Calculated properties

Crystal & Space group & System & Theory & Computed band gap [eV] \\
\hline
LaAl2N3 & Cmc21 & - & DD-RSH-CAM with spin-orbit coupling & 3.22 \\
AgZn2GaTe4 & I-42m & - & HSE06 & 1.72 \\
Pb₃Hf₆C₄ & P6₃/mmc, no. 194 & - & PBEsol & 0.00 \\
Hf3TiO2N4 & Ibca & - & r²SCAN & 1.80 \\
WVNaRb₄O₄F₈ & Pmm2, no. 25 & - & r2SCAN+rVV10 & 3.49 \\
Mg₂GeTe₄ & Pnma, no. 62 & - & HSE06 & 1.12 \\
V₄Mg₃Li₅RbSi₁₆O₄₈ & P-1, no. 2 & - & HSE06 & 4.06 \\
Al₁₂W & Im-3, no. 204 & - & PBEsol & 0.00 \\
spinel Ge₃N₄ & - & start: r²SCAN & GW (G₀W₀@r2SCAN) & 3.65 \\
Hf₃Ba₈Sb₄O₂₄ & Pm-3m, no. 221 & - & HSE06 & 4.72 \\
Ti₂Sr₂As₂OF₂ & I4/mmm, no. 139 & - & HSE06 & 0.52 \\
Mg₂SeS & Pnma, no. 62 & - & SCAN & 3.33 \\
Li2TlMgSbSe4 & Cm & - & HSE06 & 1.07 \\
AlInSb₂ & P-4m2, no. 115 & - & G0W0 with spin-orbit coupling & 1.17 \\
Bi2TiTeO8 & P-1 & - & QSGW & 4.45 \\
W₂InCuO₈ & C2/c, no. 15 & - & HSE06 & 2.14 \\
NaCoNiAl3Si & P4/nmm & - & r²SCAN & 0.00 \\
GaSr₄NaAs₂Te₃ & Cccm, no. 66 & - & r2SCAN+rVV10 & 1.40 \\
Sn₃HfMg₂I₁₄ & P1, no. 1 & - & HSE06 & 2.37 \\
K2Sr8Te9 & R-3m & - & G0W0 with spin-orbit coupling & 3.12 \\
Sr₁₆Ag₂Zr₃Ti₁₁O₄₈ & P1, no. 1 & - & r2SCANh & 2.25 \\
NaAgGeSeS2 & Cc & - & r2SCAN+rVV10 & 1.64 \\
chopinite Mg₃P₂O₈ & - & - & DD-r2SCANH & 9.84 \\
K6Bi2O & R-3 & - & r2SCAN+rVV10 & 0.29 \\